Within TASK, N on O's site near the interface of amorphous HfO2 on amorphous SiO2 (1.3 Å into the amorphous HfO2 from interface 1, at a site bonded to 3 Hf) (remark: one site in one model; includes a wider rearrangement of the stack; not converged with the cell's size; an unsure charge correction; the same calculation in HSE06 missed its lab check) is found to have a transition level above valence band of amorphous HfO2 (+5/+2) of 1.00 eV. Within DFT-r2SCAN, interstitial O near the interface of amorphous HfO2 on amorphous Al2O3 (1.8 Å into the amorphous HfO2 from interface 1, bonded to 2 Al + 1 O at charge +2, bonded to 4 Al at charge -2) (remark: one site in one model; a metastable level in HSE06; the glass itself may hold the carrier; not converged with the cell's size; its depth differs with its charge; the same calculation in HSE06 missed its lab check) is found to have a transition level above valence band of amorphous HfO2 (-1/-2) of 0.65 eV.